Simulation summary

## HfO2 in the amorphous state, reaction Hf-O + HCl → Hf-Cl + H-O of one molecule with one Hf-O bond, at one 2.12 Å bond picked as typical, with the attacked Hf bonded to 7 O, and the leaving O to 4 Hf at angles of 97°, 103° and 104° to the bond, in the product
r2SCAN+rVV10 results
remark: a learned potential made the glass; other bonds change too; the molecule falls apart with no barrier; the attacked bond doesn't fully break
Bader charge on the attacked Hf atom: 2.60 e
net atomic charge of the leaving O from Bader analysis: -1.33 e
net atomic charge of the molecule's Cl from Bader analysis: -0.70 e
Bader charge on the transferred H atom: 0.64 e

## Li4La3Ge4 (Immm), relaxed using the r2SCAN functional, a the shortest axis and c the longest
r2SCAN results
average Fermi velocity: 4.39 ×10⁵ m/s

## dissociation of adsorbed CH3N(CH3)CH2CN(CH3)CH3 into adsorbed CH3N(CH2)CH2CN(CH3)CH3 and H on Co(0001)
optB88-vdW//rev-vdW-DF2 results
remark: not checked against measurements
reaction energy with each species adsorbed separately: 0.06 eV

## amorphous InGaZnO4 cooled from the melt at 3 K/ps, Zn atom (bonded to 4 O; 3.72 Å from the defect) at interstitial H (charge -1; as a hydroxyl; nearest metals Ga at 2.5 Å, Zn at 2.5 Å, In at 2.6 Å, In at 2.6 Å and Zn at 3.3 Å)
r2SCAN results
remark: such values missed their lab check; a learned potential made the glass; it may ionize in a larger cell; metals trap two of the electrons, and in HSE06 such forms are almost never as stable as charge +1
⁶⁷Zn C_Q: 16.0 MHz
asymmetry parameter η of the electric field gradient tensor: 0.38

## amorphous In-Ga-Zn oxide (In:Ga:Zn = 3:1:2), O atom (bonded to 3 In and 1 Zn; 3.92 Å from the defect) at interstitial H (charge +1; as a hydroxyl; nearest metals Zn at 2.3 Å, Zn at 2.5 Å, Zn at 2.5 Å, In at 2.6 Å and In at 2.7 Å)
HSE06 on r2SCAN geometries results
remark: such values missed their lab check; a learned potential made the glass
¹⁷O NMR quadrupolar coupling parameter C_Q: 2.37 MHz

## Nb (Im-3m), C interstitial, ground-state configuration, C adjacent to 6 Nb
r2SCAN results
shortest C-Nb interatomic distance: 2.09 angstrom
separation of the carbon atom from the closest ideal C-neighboring niobium lattice site: 1.66 angstrom

## 8-layer 3R-MoS2 (AbA BcB CaC AbA BcB CaC AbA BcB), atomic planes listed from the bottom, A/B/C for anions and a/b/c for cations
r2SCAN+rVV10 results
remark: not checked against measurements
layer 6 character of the valence-band maximum (bottom layer = 1): 30 %
layer 7 character of the valence-band maximum (bottom layer = 1): 43 %
layer 8 character of the valence-band maximum (bottom layer = 1): 16 %
K-point conduction-band minimum (CBM) measured from the upper-surface vacuum level: -4.781 eV
layer-resolved CBM weight (layer 1, numbered bottom to top): 100 %
layer-resolved CBM weight (layer 2, numbered bottom to top): 0.00 %

## AlCl3 on the Al-terminated (110) surface of Al3Ti
detailed balance with unit sticking on RPBE//rev-vdW-DF2 results
remark: the same calculation in rev-vdW-DF2 missed its lab check on binding energies
log₁₀ of the desorption rate coefficient in s⁻¹ at 200 °C: 4.2
log₁₀ of the desorption rate coefficient in s⁻¹ at 300 °C: 6.3
log₁₀ of the desorption rate coefficient in s⁻¹ at 400 °C: 7.7

## β-Ga2O3 (C2/m), N on O's site next to interstitial H, charge 0, on the O site with 3 Ga at 1.84 to 1.94 Å, atom: O with 3 Ga at 1.86 to 1.98 Å, 1.7 Å from the defect
r2SCAN ΔSCF results
remark: such values missed their lab check
ΔEB(O 1s) relative to the same site in the perfect lattice: 0.20 eV
O 1s XPS chemical shift vs. the mean of all oxygen sites in the defect-free crystal: 0.33 eV
initial-state O 1s binding-energy shift with respect to the corresponding site in the pristine crystal: 0.30 eV
ΔEB(O 1s) due to final-state effects (vs. the same site in the pristine host): -0.10 eV

## Si, substitutional Y, -1 charge state, Y displaced from the lattice site on relaxation, without phonon–carrier scattering
r2SCAN + T-matrix and Boltzmann transport results
remark: this method missed its lab check on dopants that give free carriers; rough, as an atom is too loosely held to be harmonic
300 K lattice thermal conductivity at a defect density of 1E17 cm-3: 161 W/(m·K)
phonon heat conductivity for 1 × 10¹⁸ defects per cubic centimetre at 300 K: 146 W/(m·K)
phononic thermal conductivity at 300 K with 1 × 10¹⁹ defects per cubic centimetre: 103 W/(m·K)
phonon thermal conductivity at 300 K and a defect density of 1 × 10²⁰ cm⁻³: 38.6 W/(m·K)

## wurtzite AlN with Zn on 6.25% of the cation sites and W on 2.08% of the cation sites, stress-free, one quasi-random Al44Zn3WN48 cell, single domain
PBEsol results
remark: the same calculation in r2SCAN+rVV10 missed its lab check
d33: 6.9 pm/V
d31: -2.8 pm/V
d15: -3.1 pm/V
effective piezoelectric coefficient d33,f of a clamped film along c: 5.06 pm/V

## amorphous Al2O3 with 7.2 OH per nm², reaction O-H* + Mo(PhEt)2 → O-Mo(PhEt)(PhEt·H)* (Mo(PhEt)2 = bis(ethylbenzene)molybdenum) at a full inhibitor layer of bis(dimethylamino)dimethylsilane (bound by SiMe2(NMe2)2 + H* → SiC4H12N* + C2H7N; 1.8 per nm²), less one molecule per cell,, 1.11 nm² cell, gas at 10 Pa
transition-state theory on HSE06-D3(BJ)//r2SCAN+rVV10 results
remark: not checked against measurements; an unconfirmed saddle; crowded by its periodic images; one patch of a glass that a learned potential made; the slab has a lower form; with estimated vibrations
Arrhenius activation energy Ea with the adsorbed state as initial state, T = 250 °C: 1.82 eV
common logarithm of the forward reaction rate coefficient (per second, from the adsorbed state) at 250 °C: -5.3
log10(forward TOF / s⁻¹) at 250 °C, without the back reaction: -7.0

## clean (110) surface of tungsten, Mo(CO)6 adsorbed on a full inhibitor layer of CF3COOH (bound by CF3COOH → C2OF3* + O* + ½ H2; 3.4 per nm²), less one molecule per cell,, 1.48 nm² supercell
r2SCAN+rVV10 results
remark: not checked against measurements; the adsorbed precursor has a lower state, perhaps behind a barrier
molecular ΔE_ads (negative for binding): -1.47 eV

## cyclo[C(CHCH3)CHCHCHCH] surface species on rhodium (211)
detailed balance with unit sticking on RPBE//rev-vdW-DF2 results
remark: the same calculation in rev-vdW-DF2 missed its lab check on binding energies
log₁₀ of the desorption rate coefficient in s⁻¹ at 200 °C: 0.3
log₁₀ of the desorption rate coefficient in s⁻¹ at 300 °C: 3.5
log₁₀ of the desorption rate coefficient in s⁻¹ at 400 °C: 5.8

## α-cristobalite SiO2(101) slab with single (Q3) silanols at a coverage of 4.9 nm⁻², N atom (in C6H19AlN3; bonded to 2 C and Al) of reacted Al(NMe2)3 (turned into C6H19AlN3 (with H from the slab, on O)), adsorption density 0.61 nm⁻²
r2SCAN ΔSCF on r2SCAN+rVV10 geometries results
remark: not checked against measurements; other products may be lower
N 1s binding energy shift relative to N bonded to 2 C and Al in gas-phase Al(NMe2)3: -0.17 eV
initial-state part of the N 1s shift (relative to N bonded to 2 C and Al in gaseous Al(NMe2)3): 0.26 eV
final-state (screening) part of the N 1s shift (relative to N bonded to 2 C and Al in gaseous Al(NMe2)3): -0.43 eV

## wurtzite Ga0.75Sc0.25N with Y on 2.08% of the cation sites, stress-free, one quasi-random Ga35Sc12YN48 cell
r2SCAN+rVV10 results
effective coordination number (ECN) of Ga: 4.0
average length of bonds to Ga: 1.957 angstrom
effective coordination number (ECN) of Sc: 4.0
average length of bonds to Sc: 2.077 angstrom
effective coordination number (ECN) of Y: 4.0
average length of bonds to Y: 2.197 angstrom